Calculated properties

Crystal & Space group & System & Method & Result \\
\hline
Mn2FeSi & F-43m & on the lattice of Mn2FeGe & r2SCAN & mean nearest-neighbor separation 2.540 Å; avg. NN distance at the Si site (8 neighbors) 2.540 Å \\
Co2CaSiSb & I4mm, #107 & biaxially strained by +2.4% in the (001) plane, cell otherwise fixed & r2SCAN & mean nearest-neighbor separation 2.488 Å; shortest Sb–neighbor distance in the first coordination shell 2.508 Å; largest Sb–ligand distance in the first coordination shell 2.508 Å \\
AgAsSe & Pnma & on the lattice of AgSbSe & r2SCAN & mean nearest-neighbor separation 2.504 Å; avg. NN distance at the As site (4 neighbors) 2.628 Å \\
GaIn4YN6 & C2/m, #12 & at the lattice parameters of ScIn4GaN6 & HSE06 & mean nearest-neighbor separation 2.230 Å; avg. NN distance at the Y site (6 neighbors) 2.312 Å \\
Zr2CaSrO6 & Imm2, #44 & at the lattice parameters of SrCaTi2O6 & HSE06 & mean nearest-neighbor separation 2.041 Å; avg. NN distance at the Zr site (6 neighbors) 2.003 Å \\
Cs2TiBr4Cl2 & I4/mmm & on the lattice of Rb2TiBr4Cl2 & r2SCAN & mean nearest-neighbor separation 2.713 Å; avg. NN distance at the Cs site (12 neighbors) 3.680 Å \\
bismuth oxyselenide & I4/mmm, #139 & uniaxial [100] strain of +1%, laterally clamped & r2SCAN & mean nearest-neighbor separation 2.517 Å; shortest O–neighbor distance in the first coordination shell 2.318 Å; largest O–ligand distance in the first coordination shell 2.328 Å \\
aluminum arsenide & - & [001]–[110] shear strain: +1.5% & r2SCAN & mean nearest-neighbor separation 2.451 Å; shortest Al–neighbor distance in the first coordination shell 2.451 Å; largest Al–ligand distance in the first coordination shell 2.466 Å \\
LuCaNaH6 & P-6, #174 & biaxially strained by -1.5% in the (0001) plane, cell otherwise fixed & r2SCAN & mean nearest-neighbor separation 2.163 Å; shortest Na–neighbor distance in the first coordination shell 2.190 Å; largest Na–ligand distance in the first coordination shell 2.190 Å \\
TaAg2Ga3 & P4mm & on the lattice of TaAg2Al3 & r2SCAN & mean nearest-neighbor separation 2.808 Å; avg. NN distance at the Ga site (12 neighbors) 2.856 Å \\
Ga2NAs & P-4m2 & on the lattice of Ga2NP & PBEsol & mean nearest-neighbor separation 2.118 Å; avg. NN distance at the As site (4 neighbors) 2.324 Å \\
ZnPd7 & Fm-3m, #225 & at the lattice parameters of Au7Zn & r2SCAN & mean nearest-neighbor separation 2.894 Å; avg. NN distance at the Pd site (12 neighbors) 2.894 Å \\
yuanjiangite (SnAu) & - & biaxially strained by +2.4% in the (0001) plane, cell otherwise fixed & r2SCAN & mean nearest-neighbor separation 2.861 Å; shortest Au–neighbor distance in the first coordination shell 2.791 Å; largest Au–ligand distance in the first coordination shell 2.930 Å \\
Rb3KCl4F4 & Amm2, #38 & [001]–[100] shear strain: +1.8% & HSE06 & mean nearest-neighbor separation 2.420 Å; shortest Cl–neighbor distance in the first coordination shell 2.037 Å; largest Cl–ligand distance in the first coordination shell 2.504 Å \\
AlAu5Hf & P4/mmm, #123 & at the lattice parameters of HfPt5Al & r2SCAN & mean nearest-neighbor separation 2.589 Å; mean first-shell distance ⟨R⟩ for the Au site 2.803 Å \\
Al7P2AsSb4 & R3m, #160 & at the lattice parameters of Ga7P2AsSb4 & r2SCAN & mean nearest-neighbor separation 2.489 Å; avg. NN distance at the Al site (4 neighbors) 2.551 Å \\
orthorhombic copper germanium selenide & - & biaxially strained by +1% in the (001) plane, cell otherwise fixed & r2SCAN & mean nearest-neighbor separation 2.401 Å; shortest Ge–neighbor distance in the first coordination shell 2.389 Å; largest Ge–ligand distance in the first coordination shell 2.520 Å \\
RuSbTe & P21/c, #14 & at the lattice parameters of RuAsTe & r2SCAN & mean nearest-neighbor separation 2.517 Å; avg. NN distance at the Sb site (4 neighbors) 2.574 Å \\
HfNbCGa & P63mc, #186 & at the lattice parameters of HfNbCSn & r2SCAN & mean nearest-neighbor separation 2.429 Å; avg. NN distance at the Ga site (12 neighbors) 3.125 Å \\
CoCuAl2 & Cmme & on the lattice of IrCuAl2 & r2SCAN & mean nearest-neighbor separation 2.544 Å; avg. NN distance at the Co site (14 neighbors) 2.757 Å \\
Ti2Si3C5 & P3m1, #156 & at the lattice parameters of W2Si3C5 & r2SCAN & mean nearest-neighbor separation 1.916 Å; avg. NN distance at the Ti site (4 neighbors) 2.027 Å \\
GaAl2As3 & P3m1 & on the lattice of InAl2As3 & r2SCAN & mean nearest-neighbor separation 2.518 Å; avg. NN distance at the Ga site (4 neighbors) 2.523 Å \\
ScRbS2 & R-3m, #166 & at the lattice parameters of RbYS2 & PBEsol & mean nearest-neighbor separation 2.848 Å; avg. NN distance at the Sc site (6 neighbors) 2.674 Å \\
aluminum & - & [001]–[110] shear strain: +2.25% & r2SCAN & mean nearest-neighbor separation 2.802 Å; shortest Al–neighbor distance in the first coordination shell 2.802 Å; largest Al–ligand distance in the first coordination shell 2.847 Å \\